DFT results

| compound | case | method | remark | result |
|---|---|---|---|---|
| ZrO2 (polar orthorhombic Pca2₁) doped with Mn on 6.25% of the cation sublattice and charge-balanced by vacancies on 3.12% of O sites | zero pressure, single Zr30Mn2O62 SQS realization, lowest switching path found with all atoms free to move independently, 32 f.u. | r2SCAN+rVV10 | not checked against measurements; its saddle is one of uniform reversal | polarisation switching barrier 24.6 meV per formula unit |
| polar orthorhombic (Pca21) Hf0.5Zr0.5O2 with Ce on 18.8% of the cation sites | stress-free, one Hf13Zr13Ce6O64 SQS, homogeneous ferroelectric reversal along the tetragonal-mediated path | PBEsol | not checked against measurements | polarisation switching barrier 19.5 meV per formula unit; ΔE(reversed − initial), same dopant site occupancy 2.2 meV per formula unit; spontaneous polarisation along c, taken as half the switched charge 44.1 μC cm⁻² |
| Lu,Ta-codoped polar orthorhombic HfO2 (Pca2₁) with 6.25% Lu and 6.25% Ta on the cation sites | zero pressure, single Hf28Lu2Ta2O64 SQS realization, lowest switching path found with all atoms free to move independently, 32 f.u. | LDA | not checked against measurements | polarisation switching barrier 57.9 meV per formula unit |
| polar orthorhombic (Pca21) Hf0.5Zr0.5O2 with Ga on 6.25% of the cation sites and compensating vacancies on 1.56% of the O sites | stress-free, one quasi-random Hf15Zr15Ga2O63 cell, uniform polarization reversal with oxygen crossing the cation planes, through Pbcm | HSE06 on r2SCAN+rVV10 geometries | not checked against measurements | polarisation switching barrier 170.1 meV per formula unit |
| HfO2 (polar orthorhombic Pca2₁) doped with Sr on 3.12% of the cation sublattice and charge-balanced by vacancies on 1.56% of O sites | (111)-oriented film at 0% biaxial strain, single Hf31SrO63 special quasirandom structure, lowest unconstrained polarization-switching path found for 32 formula units | PBEsol | not checked against measurements | polarisation switching barrier 46.7 meV per formula unit |
| In,Nb-codoped polar orthorhombic HfO2 (Pca2₁) with 6.25% In and 6.25% Nb on the cation sites | fully relaxed, one Hf28In2Nb2O64 SQS, uniform shift-across (SA) switching path through Pbcm, O passing through the cation planes | PBEsol | not checked against measurements | polarisation switching barrier 158.9 meV per formula unit; ΔE(reversed − initial), same dopant site occupancy 1.5 meV per formula unit; spontaneous polarisation along c, taken as half the switched charge 67.8 μC cm⁻² |
| Gd,Nb-codoped polar orthorhombic ZrO2 (Pca2₁) with 3.12% Gd and 3.12% Nb on the cation sites | stress-free, one Zr30GdNbO64 SQS, homogeneous ferroelectric reversal along the tetragonal-mediated path | HSE06 on r2SCAN+rVV10 geometries | not checked against measurements | polarisation switching barrier 34.7 meV per formula unit |
| wurtzite Al0.67Sc0.33N with La on 16.7% of the cation sites | stress-free, one quasi-random Al24Sc16La8N48 cell, lowest unconstrained path found for polarization reversal in 48 formula units | r2SCAN | not checked against measurements | polarisation switching barrier 33.0 meV per formula unit |